{"formula": "CaSc2Ga3", "sg": "P4/mmm", "xc": "DFT-r2SCAN", "distance between the nearest scandium and gallium atoms [angstrom]": 2.88, "distance between the nearest calcium and gallium atoms [angstrom]": 3.14}
{"formula": "Cs3Pu2ZrTe6", "sg": "C2/m", "xc": "r2SCAN+rVV10", "distance between the nearest zirconium and tellurium atoms [angstrom]": 2.97, "distance between the nearest plutonium and tellurium atoms [angstrom]": 3.16, "distance between the nearest cesium and tellurium atoms [angstrom]": 3.73}
{"formula": "Zr-Nb-Fe compound ZrNbFe", "sg": "Amm2, no. 38", "xc": "DFT-r2SCAN", "Fe–Fe nearest-neighbor distance [angstrom]": 2.53, "distance between the nearest niobium and iron atoms [angstrom]": 2.59, "Nb–Nb nearest-neighbor distance [angstrom]": 2.59, "distance between the nearest zirconium and iron atoms [angstrom]": 2.98, "distance between the nearest zirconium and niobium atoms [angstrom]": 3.04}
{"formula": "Sc-Zr-Zn compound Sc3ZrZn8", "sg": "P3m1, no. 156", "xc": "DFT-r2SCAN", "Zn–Zn nearest-neighbor distance [angstrom]": 2.54, "distance between the nearest scandium and zinc atoms [angstrom]": 2.99, "distance between the nearest zirconium and zinc atoms [angstrom]": 3.02}
{"formula": "chromium sulfide Cr5S8", "sg": "C2/m, no. 12", "xc": "DFT-r2SCAN", "distance between the nearest chromium and sulfur atoms [angstrom]": 2.33}
{"formula": "rubidium osmium chloride Rb3OsCl8", "sg": "P63mc, no. 186", "xc": "r2SCAN+rVV10", "distance between the nearest osmium and chlorine atoms [angstrom]": 2.30, "distance between the nearest rubidium and chlorine atoms [angstrom]": 3.03}
{"formula": "gallium phosphide GaP", "sg": "P42/mnm, no. 136", "xc": "DFT-r2SCAN", "distance between the nearest gallium and phosphorus atoms [angstrom]": 2.34}
{"formula": "calcium rhenium oxide CaReO3", "sg": "Imm2, no. 44", "xc": "DFT-r2SCAN", "distance between the nearest rhenium and oxygen atoms [angstrom]": 1.80, "distance between the nearest calcium and oxygen atoms [angstrom]": 2.38}
{"formula": "mercury cadmium chloride HgCd2Cl6", "sg": "C2/m, no. 12", "xc": "r2SCAN+rVV10", "distance between the nearest cadmium and chlorine atoms [angstrom]": 2.64, "distance between the nearest mercury and chlorine atoms [angstrom]": 2.68}
{"formula": "C22H24N4NiO8", "sg": "P-1, no. 2", "xc": "r2SCAN+rVV10", "distance between the nearest hydrogen and oxygen atoms [angstrom]": 0.97, "distance between the nearest hydrogen and carbon atoms [angstrom]": 1.08, "distance between the nearest carbon and oxygen atoms [angstrom]": 1.25, "distance between the nearest nitrogen and carbon atoms [angstrom]": 1.31, "distance between the nearest nitrogen and nickel atoms [angstrom]": 2.06}
{"formula": "Ta-Mo-Cr compound Ta3MoCr8", "sg": "P3m1, no. 156", "xc": "DFT-r2SCAN", "Cr–Cr nearest-neighbor distance [angstrom]": 2.38, "distance between the nearest molybdenum and chromium atoms [angstrom]": 2.79, "distance between the nearest tantalum and chromium atoms [angstrom]": 2.79}
{"formula": "Fr2NiMnF6", "sg": "R3m", "xc": "r2SCAN+U", "distance between the nearest nickel and fluorine atoms [angstrom]": 2.01, "distance between the nearest manganese and fluorine atoms [angstrom]": 2.12, "distance between the nearest francium and fluorine atoms [angstrom]": 3.05}
{"formula": "C16H14O5", "sg": "P21, no. 4", "xc": "r2SCAN+rVV10", "distance between the nearest hydrogen and oxygen atoms [angstrom]": 0.98, "distance between the nearest carbon and hydrogen atoms [angstrom]": 1.08, "distance between the nearest carbon and oxygen atoms [angstrom]": 1.21, "C–C nearest-neighbor distance [angstrom]": 1.39}
{"formula": "strontium zinc zirconium sulfide Sr2ZnZrS5", "sg": "Cmc21, no. 36", "xc": "DFT-r2SCAN", "distance between the nearest zinc and sulfur atoms [angstrom]": 2.25, "distance between the nearest zirconium and sulfur atoms [angstrom]": 2.49, "distance between the nearest strontium and sulfur atoms [angstrom]": 2.93}
{"formula": "Y-Rh-Bi compound Y12Rh6Bi", "sg": "Im-3, no. 204", "xc": "DFT-r2SCAN", "Rh–Rh nearest-neighbor distance [angstrom]": 2.53, "distance between the nearest yttrium and rhodium atoms [angstrom]": 2.63, "distance between the nearest yttrium and bismuth atoms [angstrom]": 3.59}
{"formula": "Y7Fe4C9", "sg": "C2/m", "xc": "DFT-r2SCAN", "C–C nearest-neighbor distance [angstrom]": 1.33, "distance between the nearest iron and carbon atoms [angstrom]": 1.78, "distance between the nearest yttrium and carbon atoms [angstrom]": 2.44}
{"formula": "SrCuZn(PO4)2", "sg": "P-1, no. 2", "xc": "DFT-r2SCAN", "distance between the nearest phosphorus and oxygen atoms [angstrom]": 1.51, "distance between the nearest copper and oxygen atoms [angstrom]": 1.92, "distance between the nearest zinc and oxygen atoms [angstrom]": 1.96, "distance between the nearest strontium and oxygen atoms [angstrom]": 2.51}
{"formula": "barium palladium platinum antimonide Ba2PdPt4Sb3", "sg": "P-4m2, no. 115", "xc": "DFT-r2SCAN", "distance between the nearest platinum and antimony atoms [angstrom]": 2.64, "distance between the nearest palladium and platinum atoms [angstrom]": 2.70, "distance between the nearest barium and palladium atoms [angstrom]": 3.48}
{"formula": "CsKPoO3", "sg": "P-3m1, no. 164", "xc": "DFT-r2SCAN", "distance between the nearest polonium and oxygen atoms [angstrom]": 1.97, "distance between the nearest potassium and oxygen atoms [angstrom]": 2.73, "distance between the nearest cesium and oxygen atoms [angstrom]": 3.25}
{"formula": "La-Cu-Zn compound LaCuZn3", "sg": "P63/mmc, no. 194", "xc": "DFT-r2SCAN", "distance between the nearest copper and zinc atoms [angstrom]": 2.47, "distance between the nearest lanthanum and zinc atoms [angstrom]": 3.11}
{"formula": "KYSiSe4", "sg": "P21", "xc": "r2SCAN+rVV10", "distance between the nearest silicon and selenium atoms [angstrom]": 2.24, "distance between the nearest yttrium and selenium atoms [angstrom]": 2.90, "distance between the nearest potassium and selenium atoms [angstrom]": 3.28}
{"formula": "Sr2GeO4", "sg": "P21/m, no. 11", "xc": "DFT-r2SCAN", "distance between the nearest germanium and oxygen atoms [angstrom]": 1.75, "distance between the nearest strontium and oxygen atoms [angstrom]": 2.47}
{"formula": "Sr-Pt compound Sr3Pt2", "sg": "R-3, no. 148", "xc": "DFT-r2SCAN", "Pt–Pt nearest-neighbor distance [angstrom]": 2.96, "distance between the nearest strontium and platinum atoms [angstrom]": 3.05}
{"formula": "radium actinium silver sulfide RaAcAgS3", "sg": "C2/m, no. 12", "xc": "r2SCAN+rVV10", "distance between the nearest silver and sulfur atoms [angstrom]": 2.66, "distance between the nearest actinium and sulfur atoms [angstrom]": 2.93, "distance between the nearest radium and sulfur atoms [angstrom]": 3.21}